Simulation summary

PBEsol gives tetragonal In2Al2Sb3As [#115] a speed of sound (shear waves, polycrystal) of 2.290 km s⁻¹ and a Debye temperature from elastic constants of 244.2 K.

PET-OMat-S (machine-learned potential) predicts that monoclinic CuHg2GaTe3S [#8] has a speed of sound (shear waves, polycrystal) of 1.625 km s⁻¹ and a Debye temperature from elastic constants of 174.9 K.

r2SCAN gives Cd2Zn2Se3Te [C2] a speed of sound (shear waves, polycrystal) of 1.935 km s⁻¹ and a Debye temperature from elastic constants of 215.2 K.

SevenNet-l3i5 (machine-learned potential) predicts that monoclinic BaSrCa2N8 [#3] has a speed of sound (shear waves, polycrystal) of 2.350 km s⁻¹ and a Debye temperature from elastic constants of 313.4 K.

PBEsol gives orthorhombic Al2PSbO8 [#65] a speed of sound (shear waves, polycrystal) of 5.415 km s⁻¹ and a Debye temperature from elastic constants of 854.7 K.

PBEsol gives monoclinic SrCa3Ge2O8 [#6] a speed of sound (shear waves, polycrystal) of 3.814 km s⁻¹ and a Debye temperature from elastic constants of 550.3 K.

PBEsol gives MgK2ZnH5F [I4mm] a speed of sound (shear waves, polycrystal) of 3.096 km s⁻¹ and a Debye temperature from elastic constants of 444.7 K.

MACE-MPA-0+D3(BJ) (machine-learned potential) predicts that tetragonal LiAgGa2Se4 [#82] has a speed of sound (shear waves, polycrystal) of 1.751 km s⁻¹ and a Debye temperature from elastic constants of 203.9 K.

PET-OMat-S (machine-learned potential) gives orthorhombic Rb2CuAuC4 [#47] a speed of sound (shear waves, polycrystal) of 1.866 km s⁻¹ and a Debye temperature from elastic constants of 207.5 K.

PBEsol predicts that Al4SbAs3 [Pm-3m] has a speed of sound (shear waves, polycrystal) of 1.983 km s⁻¹ and a Debye temperature from elastic constants of 248.3 K.

HSE06 gives orthorhombic TiTaNb2 [#47] a speed of sound (shear waves, polycrystal) of 2.070 km s⁻¹ and a Debye temperature from elastic constants of 267.4 K.

PBEsol predicts that EuIr3B2 [P6/mmm] has a speed of sound (shear waves, polycrystal) of 2.965 km s⁻¹ and a Debye temperature from elastic constants of 414.5 K.